* Zr6SiP2 in P-62m: vdW-DF2 electronic density of states near the Fermi level (within about 0.2 eV) 0.324 states/eV per atom
* W2CrMn in Fm-3m: MACE-MPA-0 (machine-learned potential) GH 107.0 GPa, Young's modulus (Voigt–Reuss–Hill average) 288.4 GPa, elastic stiffness c11 442.5 GPa, elastic stiffness c12 252.9 GPa, elastic stiffness c44 116.0 GPa, isotropic Poisson ratio (VRH) 0.348
* MgCd2Te3 in C222, C222 order with 13% unlike pairs: DFT-PBEsol mass density 5.823 g cm⁻³, average nearest-neighbor distance 2.826 Å, lattice parameter along the a axis 4.495 Å, b-axis lattice constant 7.754 Å, lattice parameter c 20.68 Å
* Sr3Ge2O7 in I4/mmm, +3% uniaxial strain along [110]: DFT-PBEsol atomic volume 12 Å³/atom
* K2Al3 in I4/mmm: evGW0@r²SCAN computed band-gap energy 0.7 eV
* Ni3Pb4 in C2/m: MACE-MPA-0 (machine-learned potential) atomic volume 21 Å³/atom
* CCl3F3Si in C2/m, +0.8% uniaxial strain along [100]: HSE06+D3 computed band-gap energy 7.9 eV
* Na5FCl4 in I4/mmm: SevenNet-l3i5+D3(BJ) (machine-learned potential) atomic volume 22 Å³/atom
* Sn2Cr3S8 in C2/m, on the lattice of Sn2Cr3Se8: DFT-HSE06 total magnetic moment per atom 0.6 Bohr magnetons per atom
* Ba3SnO5 in P-43m: DFT-PBEsol conduction-band effective mass 0.42 m0
* Mo3Co2Cu3 in P-62m: DFT-r2SCAN E_f 0.3 eV per atom
* AgGa5 in I4/mcm: DFT-PBEsol electronic density of states near the Fermi level (within about 0.4 eV) 0.326 states/eV per atom
* FeCo2Ni in I4/mmm, on the lattice of FePt2Ni: PBEsol+DMFT largest long-lived d-shell local moment in the paramagnetic state 2.646 Bohr magnetons, highest instantaneous on-site magnetic moment of the d electrons 2.837 Bohr magnetons
* RuMn3Ag2 in Pm: PBEsol+DMFT largest long-lived d-shell local moment in the paramagnetic state 3.610 Bohr magnetons, highest instantaneous on-site magnetic moment of the d electrons 3.752 Bohr magnetons
* Hf2GaC in R3m: DFT-PBEsol computed band-gap energy 0.0 eV
* Cs2LiCoF6 in P-3m1: DFT-PBEsol atomic volume 17 Å³/atom
* TbMnSb2 in P4/nmm: DFT-PBEsol electronic density of states near the Fermi level (within about 0.2 eV) 2.288 states/eV per atom, near-EF spin polarization -63.78 %, largest on-site spin moment 5.800 Bohr magnetons
* NbW2MoS8 in P3m1: rev-vdW-DF2 electronic density of states near the Fermi level (within about 0.4 eV) 0.201 states/eV per atom
* HgZn2Te3 in Cm, Cm order: PET-OMat-S (machine-learned potential) atomic volume 32 Å³/atom
* LaCoSn4 in Cmcm, on the lattice of LaCoIn4: DFT-r2SCAN average nearest-neighbor distance 2.739 Å, Sn-site bond distance averaged over the first neighbor shell 3.079 Å
* LaPb2TaO6 in I4/m: DFT-PBEsol mass density 9.101 g cm⁻³, average nearest-neighbor distance 2.152 Å, lattice parameter along the a axis 5.917 Å, lattice parameter c 8.653 Å, average La-site bond length (6 nearest neighbors) 2.362 Å
* K4Na2SbBi in P-6m2, -3.6% uniaxial strain along [1-100]: evGW0@r²SCAN computed band-gap energy 0.8 eV
* Co3Pt2Cu in C2/m: SCAN+rVV10 electronic density of states near the Fermi level (within about 0.2 eV) 0.626 states/eV per atom, near-EF spin polarization -52.34 %, largest on-site spin moment 2.052 Bohr magnetons
* ZnIn2SnSb4 in Pmm2: HSEsol computed band-gap energy 0.0 eV
* Pb2ZnTe3 in Immm: DFT-HSE06 electronic density of states near the Fermi level (within about 0.2 eV) 0.037 states/eV per atom
* W3ZrS7Te in P3m1, +1.6% biaxial strain in the (0001) plane: r²SCAN+D3(BJ) electronic density of states near the Fermi level (within about 0.4 eV) 0.169 states/eV per atom, elastic strain energy 7.677 meV per atom, ⟨σ∥⟩ (tension positive) 3.824 GPa
* downeyite (selenium dioxide), at 1.5 GPa: HSE06+D3(BJ) computed direct gap Eg,dir 5.247 eV, median energy of optical transitions 8.568 eV
* C16H11BrO in P21/c, at 2 GPa: r²SCAN+D3(BJ) hole effective mass (harmonic mean over directions) 3.022 m0
* Na3MoO4 in I-42m: DFT-HSE06 computed band-gap energy 1.9 eV
* TiNbV2N4 in P4/mmm, on the lattice of ZrNbV2N4: HLE17 electronic density of states near the Fermi level (within about 0.2 eV) 0.753 states/eV per atom, near-EF spin polarization 63.41 %, largest on-site spin moment 2.286 Bohr magnetons
* MgMnRh2 in Fm-3m: PET-OMat-S (machine-learned potential) (remark: not the ground state) GH 58.36 GPa, Young's modulus (Voigt–Reuss–Hill average) 153.8 GPa, elastic stiffness c11 181.4 GPa, elastic stiffness c12 119.5 GPa, elastic stiffness c44 89.14 GPa, isotropic Poisson ratio (VRH) 0.317
* ScNi3Ga2 in P63/mmc: PET-OMat-S (machine-learned potential) (remark: without LO-TO splitting) highest optical phonon frequency at Γ 246 cm^-1